DFT results

DFT (r2SCAN) predicts that PtAuAgIn [P42/mmc] has a ρ(300 K) of 10 μΩ-cm.
DFT (r2SCAN) gives W6PtAl [Pm-3] (on the lattice of Nb6PtAl) a ρ(300 K) of 67 μΩ-cm.
DFT (r2SCAN) predicts that BaRhAs2 [R-3m] has a ρ(300 K) of 39 μΩ-cm.
DFT (PBEsol) predicts that RuPt7 [Fm-3m] has a ρ(300 K) of 19 μΩ-cm.
DFT (PBEsol) predicts that CaYPt2 [Fm-3m] has a ρ(300 K) of 6 μΩ-cm.
DFT (r2SCAN) gives MgYNiCu [F-43m] a ρ(300 K) of 21 μΩ-cm.
DFT (r2SCAN) gives CaAuCuSi2 [I-4m2] (on the lattice of CaNiCuSi2) a ρ(300 K) of 8 μΩ-cm.
DFT (PBEsol) gives Ta2NbMoC3 [R3m] a ρ(300 K) of 57 μΩ-cm.
DFT (PBEsol) predicts that La2Ir2Zn [Immm] has a ρ(300 K) of 49 μΩ-cm.
DFT (r2SCAN) predicts that Nb2Pt [I4/mcm] (on the lattice of Nb2Co) has a ρ(300 K) of 54 μΩ-cm.
DFT (r2SCAN) predicts that Ti3B4 [Immm] has a ρ(300 K) of 13 μΩ-cm.
DFT (r2SCAN) gives ZrIrIn5 [P4/mmm] a ρ(300 K) of 28 μΩ-cm.
DFT (PBEsol) gives NbMo3 [Fm-3m] a ρ(300 K) of 6 μΩ-cm.
DFT (r2SCAN) gives YNb2Ge2 [I4/mmm] a ρ(300 K) of 13 μΩ-cm.
DFT (PBEsol) gives Cu2Al3 [P-3m1] a ρ(300 K) of 7 μΩ-cm.
DFT (PBEsol) gives LaAuGa2Al4 [P4/mmm] a ρ(300 K) of 29 μΩ-cm.
DFT (r2SCAN) gives HfZrO [P3m1] (+2.4% shear strain between [0001] and [1-100]) a ρ(300 K) of 24 μΩ-cm.
DFT (r2SCAN) predicts that Sc2CuPd [Fm-3m] (on the lattice of Sc2PtPd) has a ρ(300 K) of 17 μΩ-cm.
DFT (PBEsol) predicts that HfZrN [Pmn21] has a ρ(300 K) of 28 μΩ-cm.
DFT (r2SCAN) predicts that Zr6N2O [P-31m] has a ρ(300 K) of 75 μΩ-cm.
DFT (r2SCAN) predicts that LaTaSi [P4/nmm] (on the lattice of LaZrSi) has a ρ(300 K) of 75 μΩ-cm.
DFT (PBEsol) predicts that MgLaYAl [F-43m] has a ρ(300 K) of 66 μΩ-cm.
DFT (r2SCAN) gives CaInAuAl [Cmc21] a ρ(300 K) of 16 μΩ-cm.
DFT (r2SCAN) predicts that CaZnSn [F-43m] (remark: doubtful) has a ρ(300 K) of 39 μΩ-cm.
In the lab, TaAl (phase not stated) shows a resistivity of 27 μΩ cm. DFT (PBEsol) predicts that TaAl [Cmmm] has a ρ(300 K) of 9 μΩ-cm.
DFT (r2SCAN) gives BaZnGa2Mg [I-4m2] (on the lattice of BaZnGa2Al) a ρ(300 K) of 18 μΩ-cm.
DFT (PBEsol) gives La2NiCu3 [Pmm2] a ρ(300 K) of 30 μΩ-cm.
DFT (PBEsol) predicts that RuNi2Cu [P-6m2] (-1.5% uniaxial strain along [1-100]) has a ρ(300 K) of 9 μΩ-cm.
DFT (PBEsol) gives YNb2B6 [P6/mmm] a ρ(300 K) of 9 μΩ-cm.
DFT (r2SCAN) gives YCo2BSi [I4mm] a ρ(300 K) of 15 μΩ-cm.
DFT (PBEsol) gives CaCuO2 [P4/mmm] (-0.8% biaxial strain in the (110) plane) a ρ(300 K) of 6 μΩ-cm.
DFT (r2SCAN) gives YScRuAg [P4mm] a ρ(300 K) of 15 μΩ-cm.